First-principles data

crystal & space group & system & method & remark & E_vac − E_F [eV] \\
\hline
Zr2Sn(100) & P4/nmm, No. 129 & 6.1 Å film & r2SCAN & - & 3.51 \\
CsMo3S3(10-10) & P63/m, No. 176 & 8.0 Å film & r2SCAN & - & 2.73 \\
TiNb2Mo3(010) & Cmm2, No. 35 & 11.3 Å film & HSE03 & - & 4.56 \\
TaCrAlC & - & (10-10) film, about 8 Å thick (on the ordered crystal's own axes), with Si for the outermost Al & HISS & doubtful & 4.42 \\
Ra2YMoO6(110) & Fm-3m, No. 225 & 11.9 Å film & r2SCAN+rVV10 & - & 3.07 \\
Ti5In4 & - & (110)-oriented slab, about 7 Å thick & SCAN+rVV10 & - & 4.45 \\
Ir5Rh4(001) & I4/mmm, No. 139 & 7.6 Å film & HSE06 & - & 5.53 \\
CrRu5Al4(110) & P4/mmm, No. 123 & 6.3 Å film & r2SCAN & doubtful & 4.78 \\
Y5GeTe4(001) & I4/m, No. 87 & 9.0 Å film & HSE06 & - & 2.88 \\
Al2B3As3Sb2 & Imm2 & (010) surface, 7.5 Å film & PBEsol & doubtful: the cells may differ in a second way, such as a distortion that only some of them made, so their differences needn't come from the stated change & 4.37 \\
MgZrNi2 & Fm-3m & (110) surface, 6.6 Å film & LDA & - & 4.12 \\
Hf2NiP(010) & P21/m, No. 11 & 7.1 Å film & LDA & - & 3.64 \\
Ti2VSn & P4/mmm & (110) surface, 11.7 Å film & LDA & - & 4.76 \\
Fe6Co5Ni & P-3m1 & (10-10) surface, 10.3 Å film & PBEsol & - & 4.40 \\
BaCaPt2Ga2 & P-3m1 & (11-20) surface, 8.8 Å film & r2SCAN & - & 3.01 \\
VHf3NbC5(010) & Imm2, No. 44 & 9.0 Å film & HSE06 & - & 3.77 \\
PtNi3Si4(010) & P21/m, No. 11 & 8.5 Å film & r2SCAN-L & - & 4.72 \\
BaPtIn3(100) & P4/nmm, No. 129 & 7.2 Å film & r2SCAN+SOC & - & 3.69 \\
η-TiNi3(0001) & - & 6.2 Å film & LDA & doubtful & 5.13 \\
Ca2NiCuSn4 & Amm2 & (010) surface, 8.7 Å film & PBEsol & - & 3.77 \\
TaMo3 & Fm-3m & (110) surface, 6.7 Å film & PBEsol & - & 4.78 \\
Rh3Sn(100) & I4/mmm, No. 139 & 4.0 Å film & r2SCAN & - & 4.71 \\
SrPt2In2 & C2/m & (010) surface, 8.8 Å film & PBEsol & - & 3.83 \\
TaRuSi & P21/m & (010) surface, 5.6 Å film & HSE06 & - & 4.62 \\